Simulation summary

Crystal; Space group; Theory; Lightness in the CIE L*a*b* color space; CIE a*; CIELAB yellow-blue coordinate b*; C*_ab
AlB₆Nb₂; P6/mmm; DFT (r2SCAN); 78; 2; 0.00; 2
GaIr₅Sc₂Si₂; P4/mbm; DFT (r2SCAN); 77; 1; 7; 8
AlAu₂GaY; P4/nmm; DFT (r2SCAN); 79; 1; 9; 9
Rh₃RuZr₄; P4/mmm; DFT (r2SCAN); 71; 7; 3; 8
Mg₂Zr; Cmcm; DFT (r2SCAN); 83; 0.00; -1; 1
Al₃Ca₂Ge; R3̄m; DFT (r2SCAN); 81; 1; 4; 4
ordered PdSn₀.₅Ge₀.₅; P2₁/m; DFT (r2SCAN); 81; 0.00; 3; 3
Y4SbSe2; Cmcm; r²SCAN+rVV10; 69; 0.00; 11; 11
Ir₈Ni₂V; C2/m; DFT (r2SCAN); 88; 0.00; 1; 1
Ba₂GaMg₃; R3̄m; DFT (r2SCAN); 81; 0.00; 7; 7
C₅Sc₈; C2/m; DFT (r2SCAN); 68; 0.00; 4; 4
Pd₄Pt₄Rh; I4/mmm; DFT (r2SCAN); 89; 1; 4; 4
BiSrY; I4/mmm; r²SCAN+rVV10; 66; -5; -8; 9
Ag₃F₁₂KLi₄; Im3̄; DFT (r2SCAN); 40; 1; -6; 7
Ca₃Zn₂; P4₂/mnm; DFT (r2SCAN); 88; -2; 11; 12
Ge₂Ti₂Y; I4/mmm; DFT (r2SCAN); 75; -2; 4; 4
AuGe₂P₄Si; Fmm2; DFT (r2SCAN); 70; 1; -4; 4
Ga₄Mg₃Pd₂; C2/m; DFT (r2SCAN); 84; 0.00; -2; 2
Sr2IrPtAl4; Amm2; DFT (r2SCAN); 76; 3; 14; 14
Y2Pd3Pt3; Pmmm; DFT (r2SCAN); 79; -3; -4; 5
triclinic Bi₂Rh; -; r²SCAN+rVV10; 77; 1; 1; 1
MgZrAs2; R-3m; DFT (r2SCAN); 66; 12; 7; 14
IrNi₄Ta; F4̄3m; DFT (r2SCAN); 81; 1; 2; 3
GaPd₂Y₂; Immm; DFT (r2SCAN); 79; 1; 18; 18
BaIrAs2; Cmcm; DFT (r2SCAN); 72; 0.00; 1; 2
B₃V; Amm2; DFT (r2SCAN); 77; -1; 3; 3
ScZr2Bi; Cmcm; DFT (r2SCAN); 74; -2; 1; 2
LiRuGa2; Fm-3m; DFT (r2SCAN); 82; 0.00; 2; 2
Ga₅LaRh₂; Immm; DFT (r2SCAN); 79; -1; 8; 8
BiIn₁₂Sn₃; P4/mmm; DFT (r2SCAN); 94; -1; 0.00; 1
Ge₂RuSm₂; C2/m; DFT (r2SCAN); 72; 1; 0.00; 1
IrNbTa₂; P4₂/mmc; DFT (r2SCAN); 83; 0.00; -2; 2